crystal, system, functional, remark, result
"α-quartz SiO2(0001) with 9.7 geminal silanols per nm², after 6.3 exchanges per nm² of OH for Cl", "one impact of a neutral 50 eV Ar atom, incident along the normal, aimed at a point 0.1 Å from the highest Si atom, on a line that passes 1.97 Å from Cl 2.7 Å above the top and 1.32 Å from H 1.7 Å above the top, slab at 0 K, depths below the host's highest atom, negative above it", r2SCAN molecular dynamics, "the total energy wasn't well conserved; one trajectory, not a mean", rise in potential energy 493.9 fs into the simulation 11.14 eV; rise in potential energy 534.7 fs into the simulation 10.44 eV
"Mo(110) + 0.5 ML O (3-fold hollow, 2×1)", "one impact of a neutral 35 eV Ar atom, incident along the surface normal, impact point 0.1 Å from the centre of the widest gap among the topmost atoms, path 1.57 Å from Mo at 0.1 Å below the top and 1.60 Å from Mo at 0.1 Å below the top, substrate at 0 K, depths relative to the highest host atom, positive downward", r2SCAN molecular dynamics, "one trajectory, not a mean", rise in potential energy 1 fs into the simulation -0.04 eV; rise in potential energy 6 fs into the simulation 0.00 eV; rise in potential energy 11 fs into the simulation 0.40 eV; rise in potential energy 16 fs into the simulation 1.89 eV; rise in potential energy 21.1 fs into the simulation 6.39 eV; rise in potential energy 27.8 fs into the simulation 17.51 eV
rearranged amorphous InGaZnO4 with OH, "recoil ejection of OH from the surface, OH with 2 O-Zn bonds to the surface given 5.342 eV of translational energy straight out along the normal, its O starting 0.61 Å under the highest atom, single run in a 1.16 nm² cell at 0 K", r2SCAN molecular dynamics, a learned potential made the glass, rise in potential energy 7.12 fs into the simulation 0.96 eV; rise in potential energy 15.27 fs into the simulation 2.35 eV; rise in potential energy 24.27 fs into the simulation 3.37 eV; rise in potential energy 37.77 fs into the simulation 4.24 eV; rise in potential energy 52.77 fs into the simulation 4.51 eV; rise in potential energy 72.27 fs into the simulation 4.72 eV
"β-Si3N4(0001) with 6.0 NH2 and 6.0 NH per nm², then modified (NH2 replaced by Cl: 0.7 per nm²)", "recoil ejection of SiCl from the surface, kick along the outward normal to the group SiCl as a whole, which has 3 Si-N bonds to the surface and whose Si lies 2.30 Å below the highest atom, 1.50 nm² cell at 0 K, one trajectory after a recoil of 37.37 eV", r2SCAN molecular dynamics, -, rise in potential energy 5.08 fs into the simulation 2.38 eV; rise in potential energy 10.23 fs into the simulation 6.18 eV; rise in potential energy 15.46 fs into the simulation 9.11 eV; rise in potential energy 21.62 fs into the simulation 10.97 eV; rise in potential energy 26.93 fs into the simulation 12.14 eV; rise in potential energy 33.24 fs into the simulation 13.51 eV
"initially bare amorphous HfO2, with O replaced by 2 Cl at 2.5 per nm²", "recoil ejection of HfCl from the surface, E_kick = 19.79 eV away from the surface along its normal, on HfCl as a whole incl. bridging ligands, single run, 3 Hf-O, 3 Hf-Cl and 1 Cl-Hf anchoring bonds, Hf 3.63 Å below the topmost atom, 1.19 nm² cell, 0 K", r2SCAN molecular dynamics, "may be off, as the trajectory didn't conserve energy well; a learned potential made the glass", rise in potential energy 130.42 fs into the simulation 12.32 eV; rise in potential energy 163.42 fs into the simulation 13.25 eV; rise in potential energy 211.41 fs into the simulation 13.75 eV; rise in potential energy 256.41 fs into the simulation 13.76 eV; rise in potential energy 315.03 fs into the simulation 12.45 eV; rise in potential energy 361.02 fs into the simulation 11.55 eV
substrate-free graphene, "one impact of a neutral 25 eV Ar atom, incident along the normal, aimed at a point 0.1 Å from the highest C atom, on a line that passes 0.10 Å from C at the top and 1.36 Å from C at the top, slab at 0 K, depths below the host's highest atom, negative above it", r2SCAN molecular dynamics, "one trajectory, not a mean", rise in potential energy 1.2 fs into the simulation -0.03 eV; rise in potential energy 7.1 fs into the simulation 0.19 eV; rise in potential energy 13.1 fs into the simulation 2.19 eV; rise in potential energy 19.8 fs into the simulation 9.42 eV; rise in potential energy 23.1 fs into the simulation 12.49 eV; rise in potential energy 33.3 fs into the simulation 14.22 eV
"initially bare Si(100), with buckled dimers (p(2×2)), after adding 13.5 F per nm²", "one impact of a neutral 50 eV Ar atom, incident along the normal, aimed at a point 0.1 Å from the highest Si atom, on a line that passes 1.30 Å from F 0.8 Å above the top and 1.50 Å from F 0.6 Å above the top, slab at 0 K, depths below the host's highest atom, negative above it", r2SCAN molecular dynamics, "one trajectory, not a mean", rise in potential energy 0.8 fs into the simulation -0.03 eV; rise in potential energy 5 fs into the simulation 0.15 eV; rise in potential energy 9.2 fs into the simulation 1.88 eV; rise in potential energy 13.6 fs into the simulation 9.62 eV; rise in potential energy 19 fs into the simulation 25.52 eV; rise in potential energy 20.2 fs into the simulation 23.02 eV
"p(2×2)-reconstructed Ge(100) slab (initially adsorbate-free, tilted dimers) with HBr added at an areal density of 1.6 nm⁻²", "recoil ejection of Br from the surface, 3.871 eV Br recoil perpendicular to and away from the surface, outermost site, 1 Br–Ge surface bond, cell area 1.28 nm², 0 K, one run", r2SCAN molecular dynamics, -, rise in potential energy 18.39 fs into the simulation 0.71 eV; rise in potential energy 38.19 fs into the simulation 1.54 eV; rise in potential energy 62.39 fs into the simulation 2.23 eV; rise in potential energy 90.99 fs into the simulation 2.74 eV; rise in potential energy 128.39 fs into the simulation 3.03 eV
"Si0.5Ge0.5(100)-(2×1) with one H on each dimer atom, then O added at 1.6 per nm²", "recoil ejection of SiH from the surface, SiH given 11.69 eV along the outward surface normal as one unit, bound to the surface by 2 Si-Ge and 1 Si-O bonds, Si 1.36 Å beneath the top atom, 1.22 nm² cell, T = 0 K, one MD run", r2SCAN molecular dynamics, -, rise in potential energy 6.11 fs into the simulation 1.20 eV; rise in potential energy 12.92 fs into the simulation 3.71 eV; rise in potential energy 19.96 fs into the simulation 5.29 eV; rise in potential energy 30.08 fs into the simulation 6.25 eV; rise in potential energy 42.14 fs into the simulation 7.21 eV; rise in potential energy 56.86 fs into the simulation 7.77 eV
clean (111) surface of copper, "one impact of a neutral 25 eV Cl atom, at normal incidence, aiming point 0.1 Å from the highest Cu atom, line of incidence 0.10 Å from surface Cu and 1.36 Å from Cu at a depth of 2.1 Å, substrate at 0 K, depths relative to the highest substrate atom, positive into the substrate", r2SCAN molecular dynamics, "one trajectory, not a mean", rise in potential energy 46.8 fs into the simulation 4.91 eV; rise in potential energy 64.2 fs into the simulation 11.07 eV; rise in potential energy 82.7 fs into the simulation 10.40 eV; rise in potential energy 103.6 fs into the simulation 13.92 eV; rise in potential energy 126.9 fs into the simulation 13.97 eV; rise in potential energy 169.7 fs into the simulation 12.39 eV
surface obtained by adding 13.1 O atoms per nm² to bare Ru(10-10), "recoil ejection of O from the surface, 5.101 eV O recoil perpendicular to and away from the surface, outermost site, 2 O–Ru surface bonds, cell area 0.92 nm², 0 K, one run", r2SCAN molecular dynamics, -, rise in potential energy 7.35 fs into the simulation 1.89 eV; rise in potential energy 17.44 fs into the simulation 3.44 eV; rise in potential energy 32.83 fs into the simulation 4.35 eV; rise in potential energy 53.83 fs into the simulation 4.66 eV